Task: estimate the r2SCAN on HSE06 geometries result for the complex formed by Y replacing Hf and Ta replacing Hf in m-hafnium oxide (charge +1, spin 1/2, about C1 symmetry, nucleus: Hf with 7 O at 2.06 to 2.18 Å, 2.15 Å from the atom with the most spin).
Answer: spin density integrated over the atom's Voronoi cell -0.016 electrons

Task: estimate the r2SCAN on HSE06 geometries result for the complex formed by N replacing O and Mg replacing Zr in baddeleyite (zirconia) (charge 0, spin 1/2, on the O site with 3 Zr at a mean 2.09 Å, about C1 symmetry, nucleus: O with 3 Zr at 2.15 to 2.22 Å and 1 Mg at 2.28 Å, 2.68 Å from the atom with the most spin).
Answer: spin density integrated over the atom's Voronoi cell 0.021 electrons

Task: estimate the HSE06 hybrid DFT result for the complex formed by P replacing Si and Cl replacing C in 4H-silicon carbide (4H polytype, charge +1, spin 1/2, on the hexagonal site of C and the hexagonal site of Si, about Cs symmetry, nucleus: Si with 4 C at 1.88 to 1.90 Å, 2.65 Å from the atom with the most spin, mean of 2 alike).
Answer: spin density integrated over the atom's Voronoi cell 0.053 electrons, N$_s$↑ − N$_s$↓ in the atom's PAW sphere 0.003 electrons, N$_p$↑ − N$_p$↓ in the atom's PAW sphere 0.002 electrons and atomic d spin population ρ$_d$ (PAW sphere) 0.013 electrons

Q: What does DD-PBE0 on HSE06 geometries give for the complex formed by Ti replacing Si and B replacing Si in β-silicon nitride (space group P6$_3$/m, no. 176) (charge 0, spin 1/2, about Cs symmetry, nucleus: Si with 4 N at 1.70 to 1.78 Å, 1.78 Å from the atom with the most spin)?
A: The spin density integrated over the atom's Voronoi cell is 0.005 electrons.

Q: What does PBEsol on HSE06 geometries give for the complex formed by Y replacing Hf and F replacing O in ordered Hf$_{0.5}$Zr$_{0.5}$O$_2$ (space group Pc, no. 7) (polar orthorhombic phase, Hf and Zr in alternate (001) planes, charge +1, spin 1/2, on the O site with 2 Hf and 1 Zr at a mean 2.11 Å, about C1 symmetry, nucleus: F with 1 Y at 2.20 Å, 1 Zr at 2.21 Å, 1 Hf at 2.23 Å and 1 O at 2.41 Å, part of the defect, 3.17 Å from the atom with the most spin) (remark: a lower, rearranged state exists)?
A: The spin density integrated over the atom's Voronoi cell is 0.000 electrons.

Q: What does r2SCAN on HSE06 geometries give for the complex formed by C replacing O and C replacing O in corundum (alumina) (charge +1, spin 1/2, about C1 symmetry, nucleus: Al with 5 O at 1.86 to 1.98 Å and 1 C at 2.04 Å, 2.04 Å from the atom with the most spin)?
A: The spin density integrated over the atom's Voronoi cell is 0.031 electrons.

Q: What does r2SCAN on HSE06 geometries give for the complex formed by a substitutional Ga impurity and a substitutional Au impurity in diamond cubic silicon (charge 0, spin 1, about C3v symmetry, nucleus: Si with 3 Si at 2.34 to 2.37 Å and 1 Ga at 2.39 Å, 4.01 Å from the atom with the most spin, mean of 3 alike) (remark: the ground state is unsure)?
A: The spin density integrated over the atom's Voronoi cell is 0.028 electrons.

Task: estimate the HSE06 hybrid DFT result for the complex formed by an O interstitial and Zr replacing Y in cubic yttrium oxide (space group Ia$\bar{3}$, no. 206) (charge 0, spin 1/2, on the Y site with 6 O at a mean 2.28 Å, about C1 symmetry, nucleus: Y with 7 O at 2.24 to 2.48 Å, 2.3 Å from the atom with the most spin) (remark: this charge is never the stable one).
Answer: spin density integrated over the atom's Voronoi cell -0.006 electrons, N$_s$↑ − N$_s$↓ in the atom's PAW sphere -0.002 electrons, N$_p$↑ − N$_p$↓ in the atom's PAW sphere -0.003 electrons, atomic d spin population ρ$_d$ (PAW sphere) -0.006 electrons and N$_f$↑ − N$_f$↓ in the atom's PAW sphere 0.001 electrons

Task: estimate the DD-PBE0 on HSE06 geometries result for the complex formed by a vacant As site and Be replacing Ga in ZB gallium arsenide (charge +1, spin 1/2, about Cs symmetry, nucleus: Ga with 3 As at 2.40 to 2.41 Å, 4.22 Å from the atom with the most spin, mean of 2 alike) (remark: this charge is never the stable one).
Answer: spin density integrated over the atom's Voronoi cell 0.100 electrons